We ran PBEsol on the band of the antisymmetric C-H stretch of CH3 bonded to N (the higher in wavenumber of 2 such; 6 modes per cell) at the reacting site after the step O-H* + SiMe2(NMe2)2 → O-SiMe(NMe2)2* + CH4 on Q³ α-cristobalite SiO2(101) surface (4.9 SiOH nm⁻²) (in-plane cell area of 1.6 nm²) (remark: the product may have lower forms) and found that its ⟨d⟩ of the stretching bonds is 1.104 Å.
We ran PBEsol on the band of the C-C stretch of CH3 bonded to C (mixed with the N-C stretch of CH3 bonded to N; rock of CH3 bonded to C; the lower in wavenumber of 2 such; one mode per cell) at the reacting site after the step O-H* + Hf(NEtMe)4 → O-Hf(NEtMe)3* + HNEtMe on dimerized Ge(100)-(2×1) slab with one Ge–OH and one Ge–H bond per dimer (all Ge–OH on the same side of the row) (in-plane cell area of 1.3 nm²) (remark: the product may have lower forms) and found that its ⟨d⟩ of the stretching bonds is 1.523 Å.